Calculated properties

Formula; Space group; Method; Density of states within about 0.4 eV of the Fermi energy [states/eV per atom]
RuBi2O6; C2/m; WC; 0.341